Calculated properties

Hf6MnAs2 (P-62m, no. 189), P(As), 1 in every 6 substituted by r²SCAN+rVV10 → mean density of states in a window of roughly ±0.4 eV centred on E_F 0.620 states/eV per atom, spin polarisation of the electronic states near the Fermi level -0.03 %, net spin magnetic moment per cell 8.451 μB, highest spin magnetic moment among all atomic sites 2.522 μB
LaNi9In2 (P4/mbm) by hybrid DFT (HSE06) → calculated energy gap 0.0 eV
Mo2V2S7Se (P1, no. 1), Br(S) (site 1 of 7), 1 in every 14 substituted by r²SCAN+D3(BJ)-ATM → substitution energy -0.1 eV
Ag4TeSe5 (I4/m) by r²SCAN+SOC (remark: doubtful: it includes the strain energy of another functional's geometry) → ΔH_f -0.1 eV atom⁻¹
Ni6AlTe2 (Cm, no. 8), Te(i)^{0}, relative to the pure elements, supercell of 36 atoms by DFT (LDA) (remark: doubtful: it includes the strain energy of another functional's geometry) → formation energy E_f 2.1 eV
K2CdSnS4 (I-42m, no. 121), (1 0 0)-oriented surface, d_slab = 15.4 Å by DFT (r2SCAN) → CBM depth below vacuum 3.5 eV
YWN3 (R3c), neutral Y vacancy, 40-atom cell, from the pure elements by DFT (PBEsol) (remark: doubtful) → formation energy E_f 9.5 eV
Pt3Cu (R-3m, no. 166), (11-20)-oriented surface, d_slab = 8.2 Å by DFT (PBEsol) → work function Φ 5.3 eV
Sr2Ir, (110) film, about 8 Å thick, with Rh for the outermost Ir by mBEEF → calculated energy gap 0.0 eV
ScZrZn2 (Fm-3m, no. 225) by hybrid DFT (HSE06) → mean density of states in a window of roughly ±0.2 eV centred on E_F 0.597 states/eV per atom, average electron speed at the Fermi level 3.569 10⁵ m/s
BaPtPd2Ga4 (R-3m, no. 166), N(i)^{0}, relative to the pure elements, supercell of 32 atoms by SG4 (remark: doubtful: it includes the strain energy of another functional's geometry) → formation energy E_f 0.9 eV
CaMg2Co9 (C2/m, no. 12) by DFT (r2SCAN) → mean density of states in a window of roughly ±0.4 eV centred on E_F 0.792 states/eV per atom, spin polarisation of the electronic states near the Fermi level -64.69 %, highest spin magnetic moment among all atomic sites 1.927 μB
Cd3HgSeS3 (Amm2) by WC → atomic volume 25 A^3/atom
double perovskite Ba2ScSbO6, Ge(Sb), 1 in every 4 substituted by hybrid DFT (HSE06) (remark: doubtful: it includes the strain energy of another functional's geometry) → substitution energy 2.5 eV
Ba5Ga5Sn (P-6m2, no. 187), Pb(Sn), 1 in every 4 substituted by PET-OMAD-S (machine-learned potential) → substitution energy 0.2 eV
YScCS (R3m, no. 160) by MACE-MPA-0 (machine-learned potential) → atomic volume 17 A^3/atom
La2InGe (Amm2, no. 38) by hybrid DFT (HSE06) (remark: doubtful: it includes the strain energy of another functional's geometry) → ΔH_f -0.8 eV atom⁻¹
GaAlNAs (P222_1, no. 17) by r²SCAN+rVV10 → mean density of states in a window of roughly ±0.2 eV centred on E_F 0.147 states/eV per atom
HgAlSCl (P3m1), (11-20) surface, 5.4 Å film by hybrid DFT (HSE06) → average nearest-neighbour interatomic distance 2.415 Å, distance between the top and bottom atomic planes of the slab 6.338 Å, smallest interatomic separation 2.084 Å
SrAg2GaS4 (I-42m, no. 121), (1 0 0)-oriented surface, d_slab = 13.5 Å by DFT (PBEsol) (remark: doubtful: the cells may differ in a second way, such as a distortion that only some of them made, so their differences needn't come from the stated change) → mean density of states in a window of roughly ±0.2 eV centred on E_F 0.399 states/eV per atom
YGa6 (P4/nbm, no. 125), (1 0 1)-oriented surface, d_slab = 9.2 Å by HISS → work function Φ 4.4 eV
HfZr2N (Cmc2_1, no. 36), (1 0 0)-oriented surface, d_slab = 6.4 Å by DFT (PBEsol) → surface energy σ 2.3 J m-2
Zr3Ta2WC6 (P1, no. 1), Si(C) (next to 2 Ta, 1 W and 3 Zr), 1 in every 18 substituted by DFT (PBEsol) → mean density of states in a window of roughly ±0.4 eV centred on E_F 0.310 states/eV per atom
Li2EuGeS4 (I-42m, no. 121), (1 0 0)-oriented surface, d_slab = 13.0 Å by DFT (PBEsol) → average nearest-neighbour interatomic distance 2.359 Å, distance between the top and bottom atomic planes of the slab 12.51 Å, smallest interatomic separation 2.197 Å
orthorhombic RuB2 by rev-vdW-DF2 → mean density of states in a window of roughly ±0.4 eV centred on E_F 0.256 states/eV per atom
Sr5AgZn4 (P4/mmm, no. 123), (1 1 0)-oriented surface, d_slab = 10.7 Å by DFT (r2SCAN) (remark: doubtful) → mean density of states in a window of roughly ±0.2 eV centred on E_F 0.881 states/eV per atom
ThFe2Ge2 (I4/mmm, no. 139), In(Ge), 1 in every 10 substituted by DFT (r2SCAN) → unit-cell edge length a 4.148 Å, unit cell dimension c 9.806 Å, mean dopant-site bond length (CN = 4) 2.510 Å, atomic volume change ΔΩ/Ω_0 2.076 %
Fe3GeTe2 (P6_3/mmc, no. 194), V(Fe)^{0} (11-fold site), 36-atom supercell by rVV10 → mean outward NN displacement Δr around the defect -0.069 Å, maximum change in position of a host atom 0.236 Å
Ag2AlTeSe4 (P1, no. 1), Si(Al), 1 in every 4 substituted by hybrid DFT (HSE06) → substitution energy 0.5 eV
LaRuSbO6 (P312, no. 149), (11-20)-oriented surface, d_slab = 7.9 Å by N12 → magnetic moment per atom 0.2 μB per atom
CsSnSe3 (P-1), (100) surface, 5.9 Å film by DFT (PBEsol) → calculated E_g^dir 1.381 eV
beta-As2Te3, Si(Te) (3-fold site), 1 in every 21 substituted by DFT (LDA) (remark: doubtful: it includes the strain energy of another functional's geometry) → substitution energy 1.3 eV